{"compound": "orthorhombic Cu2S3Si", "space_group": "#44", "method": "r²SCAN", "C44 [GPa]": 54.2, "C55 [GPa]": 51.9, "C66 [GPa]": 24.6}
{"compound": "monoclinic AgAsOS", "space_group": "#4", "method": "r2SCAN shifted to the HSE06 gap", "n (E ∥ c, λ = 589 nm)": 2.39, "refractive index n_b at 589 nm": 2.47, "refractive index at 589 nm normal to the bc plane": 2.52}
{"compound": "ScCu4P2", "space_group": "R-3m", "method": "r²SCAN", "ω_p [eV]": 4.07, "v_F,rms [×10⁵ m/s]": 6.86, "product of electrical resistivity ρ and carrier mean free path λ [×10⁻¹⁶ Ω m²]": 21.1, "lowest plasma frequency ω_p [eV]": 3.76, "largest principal plasma frequency [eV]": 4.62, "product of resistivity and electron mean free path along the most favourable axis [×10⁻¹⁶ Ω m²]": 16.8}
{"compound": "tetragonal CdMgSe2", "space_group": "#115", "method": "r2SCAN+rVV10", "m_h (∥ ab) [m₀]": 0.91, "hole mass parallel to the c-axis [m₀]": 1.1}
{"compound": "orthorhombic AlPS2Se2", "space_group": "#16", "method": "r2SCAN+rVV10", "electron density-of-states effective mass [m₀]": 1.4, "conduction-band effective DOS at 300 K [per cm³]": 4.3e+19, "ΔE to next CB [eV]": 0.46, "m_h* [m₀]": 1.7, "valence band DOS mass [m₀]": 1.7, "N_v at 300 K [per cm³]": 5.5e+19}
{"compound": "orthorhombic AgCeCsS3", "space_group": "#63", "method": "r2SCAN+rVV10", "Bader volume averaged over Cs sites [Å^3]": 36.4, "Bader volume averaged over Ag sites [Å^3]": 19.6, "Bader volume averaged over Ce sites [Å^3]": 18.4, "Bader volume averaged over S sites [Å^3]": 30.1}
{"compound": "orthorhombic Cu3InSr2", "space_group": "#69", "method": "r²SCAN", "L* value": 82, "CIELAB a* (+ red, − green)": 0.00, "b* coordinate in CIELAB colour space": 8, "chroma in the CIE L*a*b* colour space": 8}
{"compound": "tetragonal Al2Co3Ga", "space_group": "#123", "method": "r²SCAN", "ΔE_f [eV atom⁻¹]": -0.42}
{"compound": "orthorhombic Er3Ga8Rh3", "space_group": "#71", "method": "r²SCAN", "average imaginary part of the interband relative permittivity (800–2500 nm)": 35}
{"compound": "rhombohedral AgAuBaZn", "space_group": "#160", "method": "r²SCAN", "ε_2 at 3 eV excluding the intraband (Drude) term": 4.0, "ε_2 at 5 eV excluding the intraband (Drude) term": 4.2}
{"compound": "monoclinic SeSn3Te2", "space_group": "#15", "method": "r2SCAN+rVV10", "EFG tensor eigenvalue V_zz for Se [×10²¹ V/m²]": 2.99, "Se quadrupolar asymmetry parameter η_Q": 0.44}
{"compound": "tetragonal Ca11Sb10", "space_group": "#139", "method": "r2SCAN+rVV10", "average partial charge on calcium by Bader partitioning [e]": 1.39, "average partial charge on antimony by Bader partitioning [e]": -1.53}